| Crystal | Case | Functional | Result |
|---|---|---|---|
| Ca-substituted m-phase ZrO2 (P21/c) with a Ca cation fraction of 3.12% and a compensating O-vacancy fraction of 1.56% | Zr31CaO63 SQS supercell, one configuration, matched to the polar phase's (001) plane at +3% biaxial strain, own lowest-energy orientation | r²SCAN+rVV10 | mean Born effective charge of Ca 2.54 e; mean Born effective charge of Zr 5.26 e; mean Born effective charge of O -2.63 e |
| Ca-substituted m-phase HfO2 (P21/c) with a Ca cation fraction of 3.12% and a compensating O-vacancy fraction of 1.56% | Hf31CaO63 SQS supercell, one configuration, matched to the polar phase's (111) plane at +1% biaxial strain, own lowest-energy orientation | r²SCAN+rVV10 | mean Born effective charge of Ca 2.60 e; mean Born effective charge of Hf 5.13 e; mean Born effective charge of O -2.57 e |
| Ca-substituted m-phase HfO2 (P21/c) with a Ca cation fraction of 6.25% and a compensating O-vacancy fraction of 3.12% | Hf30Ca2O62 SQS supercell, one configuration, matched to the polar phase's (111) plane at +2% biaxial strain, own lowest-energy orientation | r²SCAN+rVV10 | mean Born effective charge of Ca 2.55 e; mean Born effective charge of Hf 5.09 e; mean Born effective charge of O -2.54 e |